Simulation summary

| crystal | symmetry | system | theory | ΔE_sub [eV] |
|---|---|---|---|---|
| Ga3AlN4 | Pm | Si substituting for Ga (site 1 of 3), 1 in 12 | PBEsol | 0.30 |
| ordered Ge₀.₅Si₂.₅N₄ | #6 | indium-on-silicon substitution (In_Si) (site 4 of 5), site fraction 1/10 | SevenNet-l3i5+D3(BJ) (machine-learned potential) | 6.33 |
| SSeTi | - | phosphorus-on-selenium substitution (P_Se) in a sheet, site fraction 1/12 | PET-OMat-S (machine-learned potential) | 1.49 |
| Al₃In₂N₆Y | #156 | carbon-on-nitrogen substitution (C_N) (site 1 of 6), site fraction 1/24 | r2SCAN+D3(BJ)-ATM | 4.30 |